{"compound": "ordered Ge0.2Sn0.8S", "space_group": "R-3m", "method": "PBEsol", "mean atomic volume [Å³ per atom]": 22.7}
{"compound": "NbMo2Al9", "space_group": "Fmmm", "method": "rev-vdW-DF2", "ΔE_f [eV atom⁻¹]": -0.32}
{"compound": "WTlOI3Br", "space_group": "Cm", "method": "rVV10", "mean atomic volume [Å³ per atom]": 30.5}
{"compound": "In2P2S2Te5Se", "space_group": "P1", "system": "+1% uniaxial strain along [010]", "method": "r2SCAN", "remark": "without LO-TO splitting", "highest optical phonon frequency at Γ [cm-1]": 518}
{"compound": "Zr5Hg", "space_group": "P4/mmm", "system": "on the lattice of Zr5Zn", "method": "HSE06", "lowest q = 0 optical phonon frequency ν_opt (minus sign if imaginary) [cm-1]": 65.45}
{"compound": "CrMn2Ga", "space_group": "Fm-3m", "system": "(001) biaxial strain, ε = +1.2%", "method": "BLYP", "magnetization M [μB/atom]": 0.94}
{"compound": "Cu2AlGaCl8", "space_group": "C2", "method": "HSE06", "Γ-point frequency of the computational cell's topmost phonon branch [cm-1]": 491.3, "energy relative to the composition-weighted average of CuGaCl4 and CuAlCl4 in their I-4 forms [meV per atom]": 0.013}
{"compound": "Sc2GaAlN4", "space_group": "C2/m", "system": "at 4 GPa", "method": "PBEsol", "mean atomic volume [Å³ per atom]": 9.8}
{"compound": "hafnium monosilicide (HfSi)", "space_group": "Cmcm", "method": "r2SCAN", "polycrystalline shear wave velocity [km s⁻¹]": 3.136, "Debye temperature Θ_D from the average sound velocity [K]": 404.2}
{"compound": "RbLiCd3O4", "space_group": "Cm", "method": "MACE-MPA-0 (machine-learned potential)", "remark": "without LO-TO splitting", "highest optical phonon frequency at Γ [cm-1]": 473}
{"compound": "Ni5PdSn2", "space_group": "I4/mmm", "method": "r2SCAN", "electronic DOS in a window of about ±0.4 eV centered on the Fermi energy [states/eV per atom]": 0.763, "energy relative to the composition-weighted average of Pd3Sn and Ni3Sn in their Pm-3m forms [meV per atom]": 37.20}
{"compound": "TiNiSi", "space_group": "P63mc", "method": "PET-OMat-S (machine-learned potential)", "lowest q = 0 optical phonon frequency ν_opt (minus sign if imaginary) [cm-1]": 163.0}
{"compound": "scheelite-type zirconium silicate", "experimental value": "ZrSiO4 (zircon, I41/amd): thermal conductivity 5.02 W/(m K) (ceramic, 298 K), thermal conductivity 0.0401 W/(cm K) (single crystal, in the basal plane, 318.7 K, natural crystal with some impurity), thermal conductivity 4.05 W/(m K) (single crystal, along c, 311 K, natural mineral, high vacuum apparatus)", "method": "PET-OMat-S (machine-learned potential)", "mean κ_lat (T = 300 K) [W/m-K]": 12.15, "phonon thermal conductivity perpendicular to the c-axis at 300 K [W/m-K]": 14.41, "κ_L,c(300 K) [W/m-K]": 7.648, "average lattice thermal conductivity of the isotopically pure crystal at 300 K [W/m-K]": 12.37}
{"compound": "ordered Cd0.2Zn0.8Te", "space_group": "R3m", "method": "r2SCAN", "mean atomic volume [Å³ per atom]": 29.9}
{"compound": "Sc2ZrN3", "space_group": "Immm", "system": "uniaxial ε_[010] = -1.5%, ε_⊥ = 0", "method": "r2SCAN", "lowest q = 0 optical phonon frequency ν_opt (minus sign if imaginary) [cm-1]": 215.9}
{"compound": "MnRh2Ga", "space_group": "Fm-3m", "system": "+1.5% uniaxial strain along [001]", "method": "r2SCAN", "mean atomic volume [Å³ per atom]": 13.7}
{"compound": "chalcopyrite copper gallium diselenide", "system": "at 2 GPa", "experimental value": "CuGaSe2 (chalcopyrite, I-42d) at ambient pressure: Debye temperature 280 K", "method": "PET-OMAD-S (machine-learned potential)", "stiffness matrix element C44 [GPa]": 38.47, "Poisson's ratio (Hill)": 0.343, "longitudinal wave speed c_L in a polycrystal [km s⁻¹]": 4.422, "polycrystalline shear wave velocity [km s⁻¹]": 2.163, "Debye temperature Θ_D from the average sound velocity [K]": 262.6}
{"compound": "CoIn", "space_group": "Pm-3m", "method": "PBEsol", "magnetization M [μB/atom]": 0.14}
{"compound": "SnPbSi2CGe3", "space_group": "Cm", "method": "r2SCAN", "remark": "without LO-TO splitting", "highest optical phonon frequency at Γ [cm-1]": 665}
{"compound": "ordered In0.5Ga0.5Bi", "space_group": "I-42d", "method": "vdW-DF-cx", "remark": "doubtful: it includes the strain energy of another functional's geometry", "ΔE_f [eV atom⁻¹]": 0.09}
{"compound": "Ag2HgGeS2Te2", "space_group": "C2", "method": "PBEsol", "lowest q = 0 optical phonon frequency ν_opt (minus sign if imaginary) [cm-1]": 23.60}
{"compound": "RbPSe3", "space_group": "Immm", "method": "PBEsol", "remark": "without LO-TO splitting", "highest optical phonon frequency at Γ [cm-1]": 496}
{"compound": "WC-type ruthenium monoboride", "method": "r2SCAN", "ΔE_f [eV atom⁻¹]": -0.36}
{"compound": "TaPt", "space_group": "P4/nmm", "method": "PET-OMat-S (machine-learned potential)", "G_VRH [GPa]": 81.50, "isotropic Young's modulus in the Voigt–Reuss–Hill (VRH) scheme [GPa]": 218.3, "stiffness matrix element C11 [GPa]": 290.9, "stiffness matrix element C12 [GPa]": 238.6, "stiffness matrix element C13 [GPa]": 163.6, "stiffness matrix element C33 [GPa]": 325.0}